Simulation summary

With HSE06, we obtain for ditechnetium pentoxide (space group #15) a theoretical bandgap of 0.00 eV.
Calculations on CaCuIn5 (space group #123) with r²SCAN yield a cell volume per atom of 23.6 A^3/atom.